First-principles data

At the harmonic transition-state theory on RPBE//rev-vdW-DF2 level, the reaction Co(acac)3* → Co(CH3C(O)CHC(CH2)O)(acac)2* + H* on Si-terminated CoSi2(111) precovered with 2.0 acac per nm² (1.49 nm² cell, acac: acetylacetonate) (remark: may be too fast, as any rise to the separated fragments isn't counted; the reactant is unbound in this method, so this means little) shows a log10 k_fwd (s⁻¹) at 200 °C of -7.8, a log10 k_fwd (s⁻¹) at 300 °C of -4.4 and a log10 k_fwd (s⁻¹) at 400 °C of -2.0. At the HSE06 on r²SCAN geometries level, a Ga atom (bonded to 4 O; 2.98 Å from the defect) at two interstitial H from a split H2 (charge 0; as one H on metal and a hydroxyl; the metals nearest to either H are In at 1.9 Å, Zn at 2.4 Å, Zn at 2.4 Å, Zn at 2.5 Å and Zn at 2.5 Å) in amorphous In-Ga-Zn oxide (In:Ga:Zn = 2:1:2) (remark: such values missed their lab check; a learned potential made the glass) shows a NQCC C_Q for Ga-71 of 21.8 MHz. According to LAK on r²SCAN geometries, an O atom (bonded to 1 In and 2 Ga; 2.61 Å from the defect) at interstitial H (charge -1; as H on metal; nearest metals Zn at 1.7 Å, In at 1.8 Å, Ga at 2.8 Å, Ga at 2.9 Å and Ga at 3.4 Å) in amorphous indium gallium zinc oxide with an atomic ratio of In:Ga:Zn = 1:4:1 (remark: such values missed their lab check; a learned potential made the glass; usually not the lowest form at this charge) has a NQCC C_Q for ¹⁷O of 4.29 MHz. According to r²SCAN on r²SCAN+rVV10 geometries, a surface O atom (bonded to 2 Zr; accepting an H bond from N; 0.8 Å below the adsorbate-free surface's top heavy atom) beside reacted Hf(NMe2)4 (turned into C8H26HfN4 (with H2 from the slab, on O)) on ZrO2(001) (monoclinic, hydroxylated, bridging OH at 7.5 nm⁻²) (adsorbed at a surface density of 0.93 × 10¹⁴ per cm²) (remark: other products may be lower) has a ground-state QTAIM charge of O of -1.27 e and an atoms-in-molecules (AIM) charge on O with the core vacancy present and its charge counted of -0.79 e. According to ωB97X-D3(BJ), the transition state for conversion of PtF6 and HI into PtF5I and HF by homogeneous vapor-phase protonolysis (2-step triplet route, step 2) has a Pt-F bond length (bond that breaks during the reaction) of 3.01 Å, a MBO of the Pt–F bond that breaks in the reaction of 0.10, a H-I bond length (bond that breaks during the reaction) of 3.68 Å, a MBO of the H–I bond that breaks in the reaction of 0.00, a r(Pt–I) for the bond made in the reaction of 2.87 Å and a Mayer bond order of the Pt–I bond formed in the reaction of 0.22. At the harmonic transition-state theory on rev-vdW-DF2 level, the reaction Ru(cymene)(tmm)* → Ru(cyclo[C(C(CH3)2)CHCHC(CH3)CHCH])(tmm)* + H* on Ru(0001) precovered with 3.8 NH per nm² (1.59 nm² cell, cymene: p-cymene, tmm: trimethylenemethane) (remark: this method missed its lab check on clean surfaces' barriers; may be too fast, as any rise to the separated fragments isn't counted) shows a log10 k_fwd (s⁻¹) at 200 °C of 10.3, a log10 k_fwd (s⁻¹) at 300 °C of 10.8 and a log10 k_fwd (s⁻¹) at 400 °C of 11.2. At the RPBE//r²SCAN+rVV10 level, the reaction Mg* + 2 HCl(g) + NMe3(g) → Mg vacancy holding 2 H + MgCl2(NMe3)(g) at a top Mg atom (originally bonded to 5 O) on bare MgO(100) surface (1.41 nm² supercell) (remark: not checked against measurements) shows an overall reaction energy per removed atom of -0.17 eV. According to PBEsol on r²SCAN+rVV10 geometries, an unsupported (110) slab of rutile SnO2 (space group P42/mnm) containing 6 cation layers ((2×1) slab cell, clean, 2 Al-for-Sn substitution and 1 V_O per 43 Å² surface unit cell, dopants in the surface cation plane) (remark: not checked against measurements) has a solution energy (taking up corundum and giving off rutile SnO2) of 0.780 eV per Al and an E_vac offset change vs. undoped film (dopant-side face − far face) of 0.05 eV. At the r2SCAN level, an O atom (bonded to 2 In and 2 Zn; 2.59 Å from the defect) at an O vacancy with one H 2.9 Å away (charge -1; as H on metal; the missing O was bonded to 1 In and 2 Ga; the metals nearest to the vacant site are Ga at 1.4 Å, Ga at 1.6 Å, In at 2.2 Å, Ga at 2.8 Å and Ga at 3.5 Å) in amorphous indium gallium zinc oxide with an atomic ratio of In:Ga:Zn = 2:3:1 (remark: such values missed their lab check; a learned potential made the glass; metals trap two of the electrons, and in HSE06 such forms are almost never as stable as charge +1) shows a NQCC C_Q for ¹⁷O of 1.18 MHz and an asymmetry η_Q of the quadrupole coupling tensor of 0.73. According to r2SCAN, an O atom (bonded to 1 In and 2 Ga; 2.82 Å from the defect) at an O vacancy with one H 4.1 Å away (charge +1; as H on metal; the missing O was bonded to 3 Ga; the metals nearest to the vacant site are Ga at 2.2 Å, Ga at 2.6 Å, Ga at 2.9 Å, Ga at 3.1 Å and Ga at 3.1 Å) in non-crystalline In-Ga oxide of metal composition In:Ga = 1:5 (remark: such values missed their lab check; a learned potential made the glass) has a NQCC C_Q for ¹⁷O of 5.36 MHz and an asymmetry η_Q of the quadrupole coupling tensor of 0.68. At the harmonic transition-state theory on rev-vdW-DF2 level, the reaction Ru(Me-amd)2(CO)2* → Ru(Me-amd)(CO)2* + Me-amd* on Al-terminated RuAl(100) precovered with 2.5 CH3 per nm² (1.61 nm² cell, Me-amd: N,N'-dimethylacetamidinate) (remark: this method missed its lab check on clean surfaces' barriers; the barrier may be far too high, as the path may not begin at the reactant's lowest pose; DFT didn't follow the whole path; may be too fast, as any rise to the separated fragments isn't counted) shows a log10 k_fwd (s⁻¹) at 200 °C of 5.5, a log10 k_fwd (s⁻¹) at 300 °C of 7.1 and a log10 k_fwd (s⁻¹) at 400 °C of 8.2. At the transition-state theory on RPBE//r²SCAN+rVV10 level, the reaction O-SbI2* + H2O → O-SbI(OH)* + HI (co-reactant's ligand exchange; following O-H* + SbI3 → O-SbI2* + HI; the grafted Sb is bonded to one O of the surface) on hydroxylated (101) surface of α-cristobalite SiO2, 4.9 OH nm⁻², all single silanols (1.63 nm² supercell) (remark: r2SCAN+rVV10 missed its lab check on barriers; a lower path may exist) shows a lg(r/s⁻¹) per free surface site, gas → TS, 1 Torr, 100 °C of -7.0, a lg(r/s⁻¹) per free surface site, gas → TS, 1 Torr, 200 °C of -5.3, a lg(r/s⁻¹) per free surface site, gas → TS, 1 Torr, 300 °C of -4.2, a lg(r/s⁻¹) per free surface site, gas → TS, 1 Torr, 400 °C of -3.4, a common logarithm of the rate constant in s⁻¹ for the adsorbed reactant to cross the barrier at 100 °C of -0.4 and a common logarithm of the rate constant in s⁻¹ for the adsorbed reactant to cross the barrier at 200 °C of 2.1. At the LAK ΔSCF on r²SCAN geometries level, an In atom (with a share of the trapped electrons; neighbours O at 2.09, 2.12, 2.14 and 2.60 Å; nearest metal Ga at 2.54 Å; 3.17 Å from the defect) at interstitial H (charge -1; as a hydroxyl; nearest metals Ga at 2.5 Å, In at 2.7 Å, Ga at 3.1 Å, In at 3.2 Å and Ga at 3.2 Å) in non-crystalline In-Ga oxide of metal composition In:Ga = 1:2 (remark: not checked against measurements; a learned potential made the glass; the structure isn't a minimum in HSE06; metals trap two of the electrons, and in HSE06 such forms are almost never as stable as charge +1; includes a lasting rearrangement of the glass; without the cell's charged background, about 0.2 eV higher per unit of positive charge) shows an In 3d XPS binding energy shift vs. the mean over In atoms in the defect-free film of -0.40 eV. According to r2SCAN, the F-43m GaSb host with carbon incorporated at 3.12% of the antimony lattice positions (5.5×10²⁰ cm⁻³) (neutral dopants in a periodic supercell, lattice constants fixed at the undoped r2SCAN+rVV10 values, without SOC) (remark: not checked against measurements) has a penetration of the Fermi level into the valence band of 0.227 eV. At the RPBE level, Zn on Ag's site next to a vacancy of Ag in Ag (Fm-3m) (in the lowest form on its migration path) (remark: a rival form or path lies close; the same calculation in PBEsol missed its lab check) shows a relaxation volume of -8.4 Å3. According to r2SCAN, S_i migration in orthorhombic RhSi (Pnma) (S kicks out Si and takes its lattice site en route) (remark: not checked against measurements) has a 3D migration energy barrier E_m without zero-point correction of 1.50 eV and a migration energy for three-dimensional diffusion including zero-point energy of 1.46 eV. At the G0W0@ωB97X-D3(BJ)//ωB97X-D3(BJ) level, gaseous Ga(NMe2)3 (name: tris(dimethylamido)gallium) (remark: not checked against measurements) shows an electron binding energy of occupied level 2, numbered downward from the highest with degenerate levels taken together of 8.8 eV, an electron binding energy of occupied level 3, numbered downward from the highest with degenerate levels taken together of 11.2 eV, an electron binding energy of occupied level 4, numbered downward from the highest with degenerate levels taken together of 12.9 eV, an electron binding energy of occupied level 5, numbered downward from the highest with degenerate levels taken together of 13.1 eV, an electron binding energy of occupied level 6, numbered downward from the highest with degenerate levels taken together of 13.6 eV and an electron binding energy of occupied level 7, numbered downward from the highest with degenerate levels taken together of 14.8 eV. According to r²SCAN+rVV10, Br/4H-SiC(11-20) at 1.9 Br per nm², starting from the bare surface (1.07 nm² supercell) (remark: from a provisional projection) has a mean ICOHP of the intact Si–C back bonds before modification, for surface Si bonded to 1 Br of the added atoms of -8.46 eV and a final-state average ICOHP of the unbroken back bonds to C of surface Si atoms having 1 added Br neighbours of -7.21 eV. At the DD-PBE0 on HSE06 geometries level, the Hf_C defect in cubic C (Fd-3m) (charge +1, spin 1/2, about Cs symmetry, nucleus: C with 4 C at 1.51 to 1.55 Å, 2.26 Å from the atom with the most spin, mean of 2 alike) shows a carbon-13 contact hyperfine coupling of 9.96 MHz, a dipolar ¹³C hyperfine coupling constant T (A∥ = a_iso + 2T) of 2.27 MHz and a net unpaired spin inside the atomic Voronoi polyhedron of 0.016 electrons. At the r²SCAN+rVV10 level, the etch step (*N)3SiF + HF(g) + H2O(g) → (*N)2SiF2 + *NH + H2O(g) (HF breaking the Si-N back bond, with H2O as the proton's relay) on β-Si3N4(10-10) slab capped with 4.5 NH2/nm² and 4.5 NH/nm² (cell area 1.32 nm²) shows a shift in the out-of-plane dipole per cell relative to the pre-step surface (positive toward vacuum, after reaction and loss of any volatile product) of 0.01 e Å. At the harmonic transition-state theory on RPBE//rev-vdW-DF2 level, the reaction SiH2SiH2* → 2 SiH2* on Si-terminated ZrSi2(021) (axes c < a < b) (remark: a much lower path may exist) shows a log10 k_fwd (s⁻¹) at 200 °C of -2.3, a log10 k_fwd (s⁻¹) at 300 °C of 0.4, a log10 k_fwd (s⁻¹) at 400 °C of 2.3 and a log10(k_rev/s⁻¹) at 300 °C, per site at unit coverages of 2.8. According to optB88-vdW//rev-vdW-DF2, the reaction NH2* + O* → NH* + OH* on Al-terminated D023-ZrAl3(110) (remark: not checked against measurements) has a ΔE_rxn (species adsorbed separately) of 0.67 eV. According to B3LYP-D4/C-PCM, the fourth transition structure for aqueous-phase cleavage of Si-O in SiF3-OSiH3 by H3PO4, as a cluster model of SiO2 (2 further explicit waters, etchant at 1 mol/L, associative path; at this point: H transfer) has an internuclear distance of the scissile Si–O bond to the leaving group of 1.920 Å and an imaginary frequency (absolute value) of 397 cm-1. According to RPBE//rev-vdW-DF2, the step Al(N,N'-dimethylacetamidinate)(CH3)* → Al(N,N'-dimethylacetamidinate)* + CH3* on Cu(111) (Me-amd: N,N'-dimethylacetamidinate) has an E_a from the adsorbed reactant of 0.72 eV.